Computed values

Compound & Space group & Case & Method & Theoretical band gap [eV] & experiment \\
\hline
Pd6SnTe2(10-10) slab & P-62m, no. 189 & 6.4-Å-thick slab & hybrid DFT (HSE06) & 0.00 & - \\
Ba2Ca2SbBiS & I4mm, no. 107 & - & rSCAN & 0.79 & - \\
FeCoNi4 & Pmm2 & (110) surface, 8.0 Å film & HISS & 0.00 & - \\
Ti2MoCu & Fm-3m, no. 225 & - & HSEsol & 0.00 & - \\
LaPTe & - & film, in (010) orientation,, film thickness ~8 Å, plane indexed on the ordered lattice, S replacing the outermost Te atoms & DFT (PBEsol) & 0.20 & - \\
Ag2In3(110) slab & C2/m, no. 12 & 9.0-Å-thick slab & HSEsol & 0.00 & - \\
K2TlPO4 & Imm2, no. 44 & - & hybrid DFT (HSE06) & 5.03 & - \\
PbS2 & - & (010) film, about 10 Å thick, with Ge for the outermost Pb & DFT (LDA) & 0.00 & - \\
HfTaNiSi2 & C2/m, no. 12 & - & hybrid DFT (HSE06) & 0.00 & - \\
Nb7Ir6 & R-3m & (10-11) surface, 13.4 Å film & hybrid DFT (HSE06) & 0.00 & - \\
Co7IrGe8 & R3, no. 146 & - & hybrid DFT (HSE06) & 0.00 & - \\
W2B3(010) slab & Imm2, no. 44 & 12.3-Å-thick slab & r2SCAN+SOC & 0.00 & - \\
YIr3 & C2/m, no. 12 & - & optPBE-vdW & 0.00 & YIr3 (R-3m): band gap = 0 eV (a metal, no gap) \\
Pd5NiGeSi2 & Amm2 & (010) surface, 5.6 Å film & HSE03 & 0.00 & - \\
RaO(110) slab & Fm-3m, no. 225 & 16.0-Å-thick slab & hybrid DFT (HSE06) & 2.12 & - \\
ScSbSe & P4/nmm, no. 129 & - & r2SCAN+rVV10 & 0.00 & - \\
La2ZnVO6 & R-3 & (11-20) surface, 5.6 Å film & DFT (LDA) & 0.19 & - \\
Ca4O3F2(110) slab & C2/m, no. 12 & 12.6-Å-thick slab & hybrid DFT (HSE06) & 3.40 & - \\
TlInCl6 & C2, no. 5 & - & rev-vdW-DF2 & 2.17 & - \\
Fe4Co3(0001) slab & R-3m, no. 166 & 5.7-Å-thick slab & HSEsol & 0.00 & - \\
Li2Cu2TiS4 & I-42m & (001) surface, 5.6 Å film & DFT (r2SCAN) & 1.90 & - \\
Be2HgZnS4(010) slab & Cm, no. 8 & 5.5-Å-thick slab & DFT (r2SCAN) & 2.52 & - \\
MnNiSn(11-20) slab & P63/mmc, no. 194 & 4.3-Å-thick slab & hybrid DFT (HSE06) & 0.00 & - \\
SrCaIn2Al2Te5Se3 & P1, no. 1 & - & M06-SX & 1.94 & - \\